First-principles data

According to DFT-r2SCAN, an O atom (bonded to 1 Ga and 3 Zn; 2.63 Å from the defect) at interstitial H (charge -1; as H on metal; nearest metals Ga at 1.6 Å, Zn at 2.0 Å, Ga at 2.7 Å, Ga at 2.8 Å and Zn at 3.0 Å) in a-InGaZnO₄ (cooling rate 3 K/ps) (remark: not checked against measurements; a learned potential made the glass; usually not the lowest form at this charge; without the cell's charged background, about 0.2 eV higher per unit of positive charge; with the core hole its sign may differ) has an initial-state oxygen 1s core-electron binding energy minus its mean value in the film without defects of 0.35 eV and an O 1s binding energy shift without final-state effects, relative to the same atom in the absence of the defect of -0.36 eV.